DFT results

r²SCAN gives C15 V₂Zr in Fd3̄m a calculated band gap of 0.00 eV. In experiments on it, the band gap is 0 eV (a metal, no gap).